Computed values

Crystal & Symmetry & Case & Functional & Calculated VBM–CBM gap [eV] \\
\hline
C6H16Al2Cl4N2 & P-1 & -0.5% uniaxial strain along [010] & LDA & 5.46 \\